First-principles data

- gas-phase ion-pair dissociation e⁻ + C2F4 → C2F3⁺ + F⁻ + e⁻, parent molecule: tetrafluoroethylene: CCSD(T)//ωB97X-D3(BJ) (remark: not checked against measurements; a ground state's spin is unsure) thermodynamic threshold energy at 0 K 12.17 eV
- 2×1-reconstructed Si(001), otherwise Cl-terminated, reaction H* + H* → H2(g) (recombinative desorption) at the two atoms of one dimer (Ge-H and Ge-H), surface supercell of 2.36 nm²: RPBE//r²SCAN+rVV10 (remark: not checked against measurements) energy change of reaction, final state = separated products 1.02 eV, energy change of reaction up to the adsorbed products 1.06 eV, desorption energy E_des (gaseous product) -0.03 eV